Simulation summary

With mBJ, we obtain for N8 Si1 Ti5 [F-43m, cubic] (-1% biaxial strain in the (001) plane) a hole effective mass m_h* harmonically averaged over directions of 0.818 m₀.
Calculations on Li1 O2 V1 [R3m, rhombohedral] with r²SCAN+rVV10 (remark: doubtful) yield an average DOS within approximately ±0.2 eV of the Fermi level of 0.528 states/eV per atom and an average v_F of 2.777 10⁵ m/s.